DFT results

Q: What does r2SCAN+rVV10 give for HNMe2 adsorbed on fluorinated wurtzite ZnO(10-10), with 11.9 F per nm² (molecular adsorbate, areal density 0.75 nm⁻²) (remark: the surface is metastable, as it has a lower form; a bond of the surface opens)?
A: The shortest bond from adsorbate N to surface Zn is 2.01 Å, the shortest hydrogen bond (N-H···F, from the adsorbate's H to the acceptor) is 1.99 Å, the largest change in C-N bond length on adsorption is 0.027 Å, the largest change in N-H bond length on adsorption is 0.012 Å and the largest change in C-H bond length on adsorption is -0.010 Å.

Task: estimate the r2SCAN+rVV10 result for SiH3(NMe2) adsorbed on bare amorphous InGaZnO4 (molecular adsorbate, areal density 0.86 nm⁻²) (remark: one small patch, and a learned potential made the glass; at best metastable, as a reacted form is lower in r2SCAN+rVV10).
Answer: shortest bond from adsorbate N to surface Zn 2.00 Å, shortest bond from adsorbate Si to surface O 1.80 Å, largest change in Si-N bond length on adsorption 0.216 Å, largest change in Si-H bond length on adsorption 0.132 Å and largest change in C-N bond length on adsorption 0.032 Å